Computed values

## triclinic ordered In$_{0.25}$Ga$_{0.75}$BiS [P1, No. 1]
r²SCAN+D3(BJ) results
average bond length from Ga to its 4 closest atoms: 2.466 Å

## Sr2Zn2In2Cd3Ga [C2]
r2SCAN results
average bond length from Ga to its 4 closest atoms: 2.725 Å
average bond length from Cd to its 4 closest atoms: 2.833 Å

## monoclinic ordered In$_{0.5}$Al$_{0.25}$Ga$_{0.25}$P$_{0.5}$Sb$_{0.5}$ [Pm, No. 6]
HSE06 results
average bond length from Ga to its 4 closest atoms: 2.526 Å
average bond length from Al to its 4 closest atoms: 2.544 Å

## triclinic GaAl$_{3}$In$_{2}$P$_{6}$ [P1, No. 1]
r2SCAN results
average bond length from Ga to its 4 closest atoms: 2.373 Å

## monoclinic GaBP$_{2}$ [Cm, No. 8]
r2SCAN results
average bond length from Ga to its 4 closest atoms: 2.330 Å
average bond length from B to its 4 closest atoms: 2.015 Å

## InAlGa2PSb3 [Cm]
r2SCAN results
average bond length from Ga to its 4 closest atoms: 2.604 Å
average bond length from Al to its 4 closest atoms: 2.608 Å

## Ga2AlSb3 [Cm]
r2SCAN results
average bond length from Ga to its 4 closest atoms: 2.660 Å

## beta-Ga2O3 [C2/m]
PBEsol results
average bond length from Ga to its 4 closest atoms: 1.906 Å

## monoclinic Al$_{4}$GaInTe$_{6}$ [Cm, No. 8]
r²SCAN+D3(BJ) results
average bond length from Ga to its 4 closest atoms: 2.648 Å
average bond length from In to its 4 closest atoms: 2.790 Å

## monoclinic Ga$_{3}$AlN$_{3}$P [Cm, No. 8]
r2SCAN results
average bond length from Ga to its 4 closest atoms: 2.062 Å
average bond length from Al to its 4 closest atoms: 2.024 Å

## triclinic ordered Al$_{0.5}$Ga$_{1.5}$Te$_{3}$ [P1, No. 1]
PBEsol results
average bond length from Ga to its 4 closest atoms: 2.641 Å

## monoclinic ordered AgGaS$_{0.5}$Se$_{1.5}$ [C2, No. 5]
HSE06 results
average bond length from Ga to its 4 closest atoms: 2.392 Å